Calculated properties

According to DFT (r2SCAN), NaBeAs in P63/mmc, #194 has a frequency of the most intense IR-active phonon of 582 cm^-1, a highest infrared intensity among the vibrational modes of 798 km/mol, an IR intensity summed over all modes of 1036 km/mol and a max. polar LO freq. of 621 cm^-1.